Simulation summary

r2SCAN+rVV10 gives polar Pca2₁ HfO₂ containing La on 6.25% of cation sites together with compensating O-site vacancies on 1.56% of O sites ((001) epitaxial film, biaxial strain of -3%, alloy modelled by one Hf₃₀La₂O₆₃ SQS, spatially uniform switching by oxygen transit through the metal planes, via Pbcm) a volume per cation site (at the transition state) of 32.45 Å³ and a theoretical band gap (at the transition state) of 3.83 eV. r2SCAN+rVV10 gives polar orthorhombic (Pca21) HfO2 with La on 6.25% of the cation sites and P on 6.25% of the cation sites (stress-free, one quasi-random Hf28La2P2O64 cell) (remark: the polar phase is strongly distorted) a volume per cation site of 34.31 Å³ and a mean polar displacement of the anions from their fluorite sites of 0.206 Å. r2SCAN+rVV10 gives polar Pca2₁ HfO₂ containing Ho on 6.25% of cation sites together with compensating O-site vacancies on 1.56% of O sites (zero stress, one Hf₃₀Ho₂O₆₃ SQS supercell, coherent switching path through the t-phase) (remark: the tetragonal structure is distorted; 4f levels left out) a volume per cation site (at the transition state) of 33.52 Å³ and a theoretical band gap (at the transition state) of 4.37 eV. r2SCAN+rVV10 predicts that Hf₀.₅Zr₀.₅O₂:Ti (Pca2₁, Ti on 12.5% of cation sites) ((111) film under -2% biaxial strain, one quasirandom Hf₁₄Zr₁₄Ti₄O₆₄ supercell, lowest of the unconstrained polarization-reversal paths found, 32 f.u. reversed) has a volume per cation site (at the transition state) of 32.18 Å³ and a theoretical band gap (at the transition state) of 3.44 eV. r2SCAN+rVV10 gives ZrO₂ in the polar orthorhombic phase (space group Pca2_1, No. 29) with uncompensated V_O on 1.56% of O sites ((111) film, -2% biaxial, Zr₃₂O₆₃ cell, coherent reversal (tetragonal pathway)) a volume per cation site (at the transition state) of 33.49 Å³ and a theoretical band gap (at the transition state) of 1.62 eV. r2SCAN+rVV10 gives tetragonal (P42/nmc) HfO2 with Gd on 6.25% of the cation sites and compensating vacancies on 1.56% of the O sites (clamped to the polar phase's (001) plane at 0% biaxial strain, in its own lowest orientation, one quasi-random Hf30Gd2O63 cell) (remark: the tetragonal cell is distorted, and is tetragonal only on average) a volume per cation site of 33.66 Å³ and a mean in-plane stress (positive if tensile) of 0.5 GPa. r2SCAN+rVV10 predicts that Pca2₁ HfO₂:C (1.56% anion-site substitution, 1.56% of O sites vacant for charge compensation) (Hf₃₂CO₆₂ cell relaxed to zero stress, spatially uniform P reversal passing through the tetragonal configuration) has a volume per cation site (at the transition state) of 33.18 Å³ and a theoretical band gap (at the transition state) of 3.45 eV.